Computed values

crystal  space group  system  method  result  experimental value
SrAg₂GaSn  Imm2  -  r2SCAN  a-axis lattice constant 4.412 Å; length of lattice vector b 4.587 Å; lattice parameter c 11.62 Å; D_calc 6.943 g/cc; ⟨dNN⟩ 2.797 Å; shortest interatomic contact 2.558 Å  -
Pt₃In₂  P6₃/mmc  Ru at the In position (Ru_In) (site 3 of 3), 1 of 16 replaced  r2SCAN  a-axis lattice constant 5.597 Å; lattice parameter c 13.83 Å; mean distance between the dopant and its 9 nearest neighbours 2.794 Å; relative change in volume per atom -0.530 %  -
ZrPtSSe₃  -  In at the Zr position (In_Zr) in a sheet, 1 of 6 replaced  r2SCAN  a-axis lattice constant 3.677 Å; length of lattice vector b 6.235 Å; z_max − z_min of the atomic positions 3.309 Å; mean distance between the dopant and its 6 nearest neighbours 2.712 Å; relative change in area per atom 0.475 %  -
NiAs-type AuSn  -  -  r2SCAN  a-axis lattice constant 4.358 Å; lattice parameter c 5.594 Å  a = 4.31, c = 5.51 Å (NiAs type)